Calculated properties

We ran PET-OMat-S (machine-learned potential) on Ga2AlPSb2 [I-4m2] (on the lattice of Ga2AlAsSb2) (remark: without LO-TO splitting) and found that its highest phonon wavenumber at q = 0 (without LO–TO splitting) is 233 cm-1.
In experiments on MgTl (Pm-3m), the formation enthalpy is -12 kcal/mol (298 K). We ran PET-OMAD-S (machine-learned potential) on CsCl-type MgTl and found that its enthalpy of formation is -0.09 eV per atom.
We ran PBEsol on NbZrTa2Si2 [I4mm] and found that its atomic volume is 17.1 Å3/atom.
When HfTaNbC₃ [Imm2] (ε = -1.5% along [100], all other strain components zero) is calculated with r²SCAN, the average nearest-neighbor distance is 2.233 Å, the minimum distance from Ta to its nearest neighbors is 2.218 Å and the largest Ta–ligand distance in the first coordination shell is 2.262 Å.
We ran PET-MAD-S 1.6 (machine-learned potential) on In₆As₅Sb [P3m1] and found that its atomic volume is 29.4 Å3/atom.
We ran r²SCAN on Ag₃AlGa₂Se₆ [P31m] (remark: doubtful: the cell and its end members may not have kept one structure) and found that its alloy formation enthalpy from the P3m1 parent compounds AgAlSe₂ and AgGaSe₂ is 1.029 meV atom⁻¹.
We ran r²SCAN on Cs₃VO₄ [Imm2] and found that its effective mass of electrons is 0.76 mₑ.
When BiGaF₆ [R-3] (at the lattice parameters of BiInF₆) is calculated with PBEsol, the lowest optical-branch frequency at the BZ center (negative for an imaginary mode) is 38.38 cm-1, the polarization-averaged long-wavelength refractive index is 1.564 and the signed birefringence (nε − nω) is 0.026.